DFT results

At the PBEsol level, Li₃Ag₂F₅ in Immm, No. 71 ((001) biaxial strain, ε = +1.6%) shows a me* of 0.89 m_e. At the PBE level, NaSi in C2/c (+2.4% biaxial strain in the (001) plane, other dimensions held) shows a me* of 0.29 m_e. According to LDA, ScB₂N₃ in Amm2, No. 38 (remark: doubtful: the gap is so narrow that the bands may be inverted) has a me* of 1.02 m_e. At the PBE+D3(BJ) level, GaAlSe₃ in Cm, No. 8 shows a me* of 0.17 m_e. At the rSCAN level, In₂Ga₂P₃As in R3m, No. 160 (under uniaxial strain of +3% in the [0001] direction) shows a me* of 0.06 m_e. According to PBE, LiAu₇O₄ in C2/m, No. 12 has a me* of 1.83 m_e. According to r2SCAN, ZnSnO₂ in P4mm, No. 99 has a me* of 0.52 m_e. According to LDA, InAl₂P₂As in P3m1, No. 156 ([1-100]–[11-20] shear strain: +3.38%) has a me* of 0.35 m_e. At the mBJ level, CaMgNH in I-4m2, No. 119 (constrained to the CaMgNF lattice) shows a me* of 0.57 m_e. At the r2SCAN level, cubic Mg₂Ge shows a me* of 0.24 m_e. Experiment gives it an electron mass of 0.18 m_e (density-of-states). At the PBEsol level, ordered Mg₃As₁.₅P₀.₅ in R-3m, No. 166 shows a me* of 0.10 m_e. According to PBE, ZrTiO4 in I-4m2 has a me* of 0.79 m_e. At the r2SCAN level, YScAlN₃ in Imm2, No. 44 (under uniaxial strain of +1.2% in the [001] direction) shows a me* of 0.33 m_e. According to PBEsol, Mg₂CdHgTe₄ in Cm, No. 8 ((001) biaxial strain, ε = +1.5%) has a me* of 0.09 m_e. According to rev-vdW-DF2, Ga₂PF in R3m, No. 160 has a me* of 0.08 m_e. At the PBEsol level, cubic ZrO2 in Fm-3m shows a me* of 0.76 m_e. According to LDA, ordered Sn₀.₂Si₀.₈C in R3m, No. 160 has a me* of 0.31 m_e. According to PBE, MgSn2O5 in Cmcm (+2% uniaxial strain along [010], other dimensions held) has a me* of 0.26 m_e. According to PBE, In₇AlP₂As₆ in Pm, No. 6 (P = 6 GPa) has a me* of 0.03 m_e. According to PBE, LaLuSc2O6 in P-3m1 (+0.5% biaxial strain in the (0001) plane) has a me* of 0.98 m_e. At the WC level, NaLiAl₂O₄ in Pc, No. 7 ((100) plane strained biaxially by +2%, remaining dimensions unchanged) shows a me* of 0.44 m_e. According to PBEsol, Li₄PCl in R-3m, No. 166 ((0001) biaxial strain, ε = +1%) has a me* of 0.31 m_e. At the WC level, ordered K₀.₈Li₀.₂F in R-3m, No. 166 shows a me* of 0.56 m_e. At the LDA level, Al₃As₂Sb in P3m1, No. 156 ((0001) biaxial strain, ε = +0.5%) shows a me* of 0.19 m_e. According to r2SCAN, BaSrHf2O6 in Pmm2 (+3% biaxial strain in the (100) plane) has a me* of 0.57 m_e. According to LDA, a two-dimensional crystal of Bi₂S₃ has a me* of 0.26 m_e. According to PBEsol, Ba₂TiPbO₆ in Amm2, No. 38 has a me* of 0.56 m_e. According to GFN1-xTB (tight binding), B3 AgBr has a me* of 0.67 m_e. When AgBr (rocksalt, Fm-3m) is measured, the electron mass is 0.288 m_e (polaron mass, cyclotron resonance). At the PBE+D3(BJ) level, Al₄Te₂SeS in P3m1, No. 156 (under uniaxial strain of +2% in the [1-100] direction, other dimensions fixed) shows a me* of 0.43 m_e. According to PBE, Zn2As2O7 in C2/m has a me* of 0.27 m_e. At the PBE level, Cd₂SnMgO₄ in Pmm2, No. 25 shows a me* of 0.64 m_e. According to PBE, ordered SnS₁.₇₅Se₀.₂₅ in R3m, No. 160 (under uniaxial strain of -2% in the [0001] direction) has a me* of 0.42 m_e.